amorphous InGaZnO4 of low density (5.24 g/cm³), Zn atom (bonded to 4 O; to 5 O without the defect; 3.84 Å from the defect) at an O vacancy (charge +2; the missing O was bonded to 2 In and 1 Zn; nearest metals In at 2.0 Å, In at 2.1 Å, Zn at 2.3 Å, Ga at 3.1 Å and Zn at 3.2 Å)
functional: r2SCAN
remark: such values missed their lab check; a learned potential made the glass; includes a lasting rearrangement of the glass
QCC C_Q for Zn-67: -28.7 MHz
asymmetry parameter of the nuclear quadrupole interaction: 0.78